{"formula": "gas-phase ion-pair formation e⁻ + RuCp → Ru⁺ + Cp⁻ + e⁻", "xc": "r²SCAN-D4//ωB97X-D3(BJ)", "remark": "not checked against measurements; an atom's spin-orbit lowering may be too small", "thermochemical threshold energy at 0 K [eV]": 8.94}
{"formula": "a free-standing (011) film of 8 cation layers cut from polar orthorhombic (Pca21) Hf0.5Zr0.5O2", "case": "polar axis c, Hf and Zr in alternate planes, with 3 × (O replaced by NH) on each face per 37 Å² cell", "xc": "r²SCAN+rVV10", "remark": "not checked against measurements; it may have no barrier to the lower form; only metastable", "mean bond length in cation layer 7 (counted from the polarization's positive face) [Å]": 2.175, "mean bond length in cation layer 8 (counted from the polarization's positive face) [Å]": 2.132}
{"formula": "amorphous InGaZnO4 of low density (5.53 g/cm³)", "case": "O atom (bonded to 1 In, 2 Ga and 1 Zn; 3.93 Å from the defect) at interstitial H (charge +1; as a hydroxyl; nearest metals Zn at 2.6 Å, In at 2.7 Å, In at 2.8 Å, Ga at 3.2 Å and Ga at 3.2 Å)", "xc": "r²SCAN", "remark": "such values missed their lab check; a learned potential made the glass; includes a lasting rearrangement of the glass", "quadrupole coupling C_Q of ¹⁷O [MHz]": 2.39, "field-gradient asymmetry η": 0.09}
{"formula": "pristine Mo(110)", "case": "tricarbonyl(cycloheptatriene)molybdenum adsorbed on a full inhibitor layer of pyridine (bound by pyridine → C5H4N* + ½ H2; 4.6 per nm²), less one molecule per cell,, 1.54 nm² cell", "xc": "transition-state theory on rev-vdW-DF2//r²SCAN+rVV10", "remark": "not checked against measurements; with estimated vibrations", "Arrhenius activation energy of molecular desorption (250 °C) [eV]": 0.56, "log10 of the rate constant of molecular desorption in s⁻¹ (150 °C)": 11.3, "log10 of the rate constant of molecular desorption in s⁻¹ (250 °C)": 12.6}
{"formula": "reaction of surface-bound MoF6 with one hydrogen adatom that leaves MoF5 and HF adsorbed on the Mo/N-terminated (001) face of beta-phase Mo2N", "xc": "optB88-vdW//rev-vdW-DF2", "remark": "the same calculation in rev-vdW-DF2 missed its lab check; the saddle has no imaginary mode on a rigid slab; a lower path, on which other bonds change too, may exist", "activation barrier from the separately adsorbed reactants [eV]": 1.04}
{"formula": "gaseous Ge(vinyl)2", "case": "name: divinylgermanium", "xc": "ωB97X-D3(BJ)", "zero-point energy [eV]": 2.289}
{"formula": "single N-for-O substitution in an amorphous oxide with cation composition In:Ga:Zn = 2:1:2", "case": "at an O site originally bonded to Ga at 1.80 Å, Zn at 1.96 Å, In at 2.10 Å", "xc": "r²SCAN", "remark": "a learned potential made the glass; not checked against measurements, and a related check on crystals missed; one site in one model", "transition level above valence band (+1/-1) [eV]": 0.46}
{"formula": "AlCl3F* → AlCl2F* + Cl* step on the Al-terminated γ-TiAl(110) slab", "xc": "RPBE//rev-vdW-DF2", "remark": "this method puts whole depositions too far uphill", "reaction energy (each species adsorbed separately) [eV]": -0.27}
{"formula": "hydroxylated m-ZrO2(-111) with 4.5 × 10¹⁴ bridging OH/cm²", "case": "inhibitor layer of trimethoxy(propyl)silane (bound by Si(nPr)(OMe)3 + H* → SiC5H13O2* + CH4O), 1.33 nm² cell", "xc": "HSE06-D3(BJ)//r²SCAN+rVV10", "remark": "r2SCAN+rVV10 missed its lab check on layers' densities and losses; sensitive to the site", "saturation coverage (until sites run out or further molecules gain over 1.0 eV less than the first) [molecules per nm²]": 2.3}
{"formula": "Ni(iPr-amd)2 adsorbed on Al/Ni-terminated NiAl(110) precovered with 12.2 Al per nm²", "case": "1.64 nm² cell, iPr-amd: N,N'-diisopropylacetamidinate", "xc": "rev-vdW-DF2", "remark": "this method missed its lab check on clean surfaces", "adsorption energy (negative if bound) [eV]": -1.86}
{"formula": "amorphous Ga-Zn oxide (Ga:Zn = 1:2)", "case": "H atom (of a hydroxyl; nearest O at 0.989 and 1.73 Å; its O has Ga at 1.88 Å (which has 4 O), Zn at 1.99 Å (4 O)) at interstitial H (charge +1; as a hydroxyl; nearest metals Ga at 2.4 Å, Zn at 2.4 Å, Zn at 2.4 Å, Zn at 2.7 Å and Zn at 2.9 Å)", "xc": "LAK on r²SCAN geometries", "remark": "such values missed their lab check, which had only other elements; a learned potential made the glass; includes a lasting rearrangement of the glass", "quadrupole coupling C_Q of ²H [MHz]": 0.217, "field-gradient asymmetry η": 0.11}
{"formula": "aqueous half-reaction [Ir(OH)5(H2O)]⁻ + H⁺ + e⁻ ⇌ [Ir(OH)4(H2O)2]⁻", "xc": "ωB97M-V/C-PCM//B3LYP-D4 with no outer waters", "remark": "the same calculation in ωB97M-V/SMD missed its lab check", "standard reduction potential vs SHE [V]": 0.35}
{"formula": "2×1-reconstructed clean Si(001)", "case": "reaction Ga (adatom) + Si (top layer) → Ga (top layer) + Si (adatom) (an adatom's exchange into the top layer), 2.36 nm² cell", "xc": "RPBE//r²SCAN+rVV10", "remark": "not checked against measurements; a bare dimer is flat rather than buckled in some state", "reaction energy [eV]": 0.70, "reaction energy (to the product, at the best site found) [eV]": 0.31}
{"formula": "elementary step Al(CH3)3Cl* → Al(CH3)2Cl* + CH3* on RhAl(110) with mixed Al/Rh termination", "xc": "harmonic transition-state theory on RPBE//rev-vdW-DF2", "remark": "a pose with a barely broken bond is lower", "log10 of the forward rate constant in s⁻¹ (200 °C)": 11.8, "log10 of the forward rate constant in s⁻¹ (300 °C)": 11.9, "log10 of the forward rate constant in s⁻¹ (400 °C)": 12.0}
{"formula": "CoSi2", "sg": "Fm-3m", "xc": "r²SCAN", "remark": "not checked against measurements", "bulk ballistic conductance per area at 300 K (along [1-21]) [×10¹⁵ S/m²]": 0.812}
{"formula": "α-cristobalite SiO2(101) with 4.9 single silanols per nm²", "case": "C atom (in C2H9N2Si; bonded to 3 H and Si; one of 2 alike) of the adsorbed product of the step O-SiMe2(NMe2)* + N2H4 → O-SiMe2(NHNH2)* + HNMe2 (earlier: SiMe2(NMe2)2 binds at O-H and loses NMe2 as HNMe2), coverage 0.61 per nm²", "xc": "PBEsol ΔSCF on r²SCAN+rVV10 geometries", "remark": "not checked against measurements; the product may have lower forms", "core-level C 1s binding-energy shift (relative to C bonded to 3 H and Si in gaseous SiMe2(NMe2)2) [eV]": 0.47}
{"formula": "gaseous Al(CH3O)(CH3)2", "case": "10 Pa in 100 Pa of N2", "xc": "unimolecular rate theory on PBE0-D3(BJ)", "remark": "the same calculation in ωB97M-V missed its lab check on main-group rates", "log10 of the total one-step unimolecular decomposition rate in s⁻¹ (100 °C)": -14.8, "log10 of the total one-step unimolecular decomposition rate in s⁻¹ (200 °C)": -8.6, "log10 of the total one-step unimolecular decomposition rate in s⁻¹ (300 °C)": -4.7, "log10 of the total one-step unimolecular decomposition rate in s⁻¹ (400 °C)": -2.0, "temperature at which the total one-step unimolecular decomposition rate reaches 0.01 s⁻¹ [°C]": 400}
{"formula": "P21/c phase of HfO2", "case": "clamped to the polar phase's (001) plane at -1% biaxial strain, in its own lowest orientation", "xc": "HSE06 on r²SCAN+rVV10 geometries", "remark": "not checked against measurements", "energy relative to the polar Pca21 film [meV per formula unit]": -56.5}
{"formula": "monoclinic ZrO2, space group P21/c, doped with samarium (18.8% of cation sites) and containing 4.69% compensating oxygen vacancies", "case": "stress-free, one quasi-random Zr26Sm6O61 cell", "xc": "r²SCAN+rVV10", "remark": "not checked against measurements", "shortest edge of the pseudocubic cell [Å]": 5.229, "middle edge of the pseudocubic cell [Å]": 5.251, "longest edge of the pseudocubic cell [Å]": 5.362}
{"formula": "gas-phase reaction Ru(CO)4(NCMe) → Ru(CO)3(NCMe) + CO", "case": "NCMe: acetonitrile", "xc": "PBE0-D3(BJ)", "remark": "this method missed its lab check", "bond dissociation enthalpy at 298 K [kJ/mol]": 121.2, "reaction entropy at 298 K and 1 bar [J/(mol K)]": 165}
{"formula": "loss of one Cl atom from adsorbed SiCl2CH3 to the Ni(111) surface, leaving SiClCH3* and Cl*", "xc": "optB88-vdW//rev-vdW-DF2", "remark": "not checked against measurements", "reaction energy (each species adsorbed separately) [eV]": -0.52}
{"formula": "gas-phase reaction MoCpEt(CO)3 → MoCpH(CO)3 + C2H4", "xc": "r²SCAN-D4//PBE0-D3(BJ)", "remark": "not checked against measurements", "activation enthalpy at 298 K (one step) [kJ/mol]": 188.8}
{"formula": "HfO2:Y,Nb (6.25 and 6.25 cat%, respectively) in the monoclinic P21/c phase", "case": "clamped to the polar phase's (001) plane at -2% biaxial strain, in its own lowest orientation, one quasi-random Hf28Y2Nb2O64 cell", "xc": "PBEsol", "remark": "not checked against measurements", "computed band gap (counting any defect levels) [eV]": 3.14}
{"formula": "oxygen interstitial defect in a-Ga-Zn-O, Ga/Zn = 2/1", "case": "at a site where it rests at charge 0 as a peroxide ion, with O bonded to Ga at 2.04 Å, Ga at 2.21 Å, and O bonded to Zn at 1.94 Å, Ga at 2.03 Å, Fermi level at the conduction band minimum, against ½O2", "xc": "DD-PBE0", "remark": "a learned potential made the glass; not checked against measurements, and a related check on crystals missed; a single hole may be bound too weakly; one site in one model", "formation energy (charge -1) [eV]": -0.80}
{"formula": "amorphous GaZnO_x (Ga/Zn = 1/5)", "case": "Ga atom (bonded to 4 O; 3.25 Å from the defect) at interstitial H (charge -1; as a hydroxyl; nearest metals Zn at 2.4 Å, Zn at 2.4 Å, Zn at 2.4 Å, Ga at 2.9 Å and Zn at 2.9 Å)", "xc": "r²SCAN", "remark": "not checked against measurements; a learned potential made the glass; metals trap two of the electrons, and in HSE06 such forms are almost never as stable as charge +1; without the cell's charged background, about 0.2 eV higher per unit of positive charge; with the core hole its sign may differ", "initial-state Ga 1s binding-energy shift (relative to its element's mean in the defect-free film) [eV]": 0.11, "initial-state Ga 1s binding-energy shift (relative to the same atom without the defect) [eV]": 0.08}
{"formula": "pristine W(110)", "case": "reaction AlMe3 → C3H8Al* + H* (by C-H scission; AlMe3 = trimethylaluminium) at a full inhibitor layer of bis(dimethylamino)dimethylsilane (bound by SiMe2(NMe2)2 → SiC4H12N* + C2H6N*; 1.3 per nm²), 1.48 nm² cell, gas at 10 Pa", "xc": "transition-state theory on rev-vdW-DF2//r²SCAN+rVV10", "remark": "not checked against measurements; a higher saddle may lie on the way; from a constrained structure, not a true saddle; the top may be a constrained point on the way into the layer; with estimated vibrations", "log10 of the rate constant of the reaction from the adsorbed state in s⁻¹ (250 °C)": 5.3}
{"formula": "amorphous In-Ga-Zn oxide (In:Ga:Zn = 1:4:1)", "case": "O vacancy holding one H (charge 0; as H on metal; the missing O was bonded to 2 Ga and 1 Zn; nearest metals Ga at 1.7 Å, Ga at 2.0 Å, Zn at 2.2 Å, Ga at 3.3 Å and Ga at 3.3 Å)", "xc": "r²SCAN", "remark": "not checked against measurements; a learned potential made the glass; it may ionize in a larger cell; this form is never the stable one in HSE06", "standard deviation of the whole ESR pattern from In, Ga and H hyperfine splittings [mT]": 108.9, "standard deviation of the whole ESR pattern from In, Ga and H hyperfine splittings (without the nucleus that adds most) [mT]": 43.6, "participation ratio of the spin (as a share of a cell of about 170 atoms)": 0.043}
{"formula": "4H-SiC", "case": "Hf-on-C substitution, on the 2b site with 4 Si neighbours at a mean 1.88 Å", "xc": "r²SCAN", "remark": "the spin is unsure", "local moment on the Hf atom (charge +1, in its PAW sphere) [μB]": 0.34, "local moment on the Hf atom (charge -1, in its PAW sphere) [μB]": 0.32}
{"formula": "monoclinic Bi2Pd3S2", "sg": "C2/m", "case": "r2SCAN structure, axes c < b < a", "xc": "LAK", "product ρλ of resistivity and mean free path (constant mean free path, from the conductivity's mean over directions) [×10⁻¹⁶ Ω m²]": 24.6}
{"formula": "amorphous InZnO_x (In/Zn = 1/3)", "case": "metal with the most spin at an O vacancy holding two H (charge +1; with a neutral H atom or a hole on O)", "xc": "r²SCAN", "remark": "a learned potential made the glass; the isotropic part lacks core polarization; such forms are almost never the stable ones; some sites aren't minima in HSE06; some sites ionize in HSE06", "isotropic ⁶⁷Zn hyperfine coupling (mean over 4 sites where that is Zn) [MHz]": -30.0, "isotropic ⁶⁷Zn hyperfine coupling (lowest of 4 sites where that is Zn) [MHz]": -58.0, "isotropic ⁶⁷Zn hyperfine coupling (highest of 4 sites where that is Zn) [MHz]": -4.0, "scatter (1σ) of the isotropic ⁶⁷Zn hyperfine coupling (over 4 sites where that is Zn) [MHz]": 30}
{"formula": "tetragonal Pd2CaGe2", "sg": "I4/mmm", "case": "r2SCAN structure", "xc": "r²SCAN with spin–orbit coupling + Boltzmann transport with a constant mean free path", "remark": "not checked against measurements", "transverse orbital magnetoresistance Δρ/ρ (averaged over three axes, with field times mean free path at 100 T nm) [%]": 1.1, "transverse orbital magnetoresistance Δρ/ρ (averaged over three axes, with field times mean free path at 1000 T nm) [%]": 34, "longitudinal orbital magnetoresistance Δρ/ρ (averaged over three axes, with field times mean free path at 100 T nm) [%]": 0.58, "longitudinal orbital magnetoresistance Δρ/ρ (averaged over three axes, with field times mean free path at 1000 T nm) [%]": 17}
{"formula": "Si3Ge (P-4m2 phase) in which phosphorus substitutes for 6.25% of the germanium (7.5×10²⁰ P atoms per cubic centimeter)", "case": "ordered alloy, periodic array of neutral dopants, at the undoped r2SCAN lattice, no spin-orbit coupling", "xc": "r²SCAN", "remark": "the same calculation in HSE06 missed its lab check; the sampled k-points may miss some valleys", "Fermi level above the valence band edge [eV]": 0.952, "optical effective mass of the electrons [m_e]": 0.451, "unscreened plasma energy [eV]": 1.52}